Calculated properties

monoclinic BaFe$_{2}$O$_{14}$P$_{4}$ [C2/c, #15] by rev-vdW-DF2 (remark: not the ground state; doubtful: it includes the strain energy of another functional's geometry) → energy of formation -2.25 eV per atom
orthorhombic CaI$_{3}$In [Cmcm, #63] by r2SCAN+rVV10 → energy of formation -1.55 eV per atom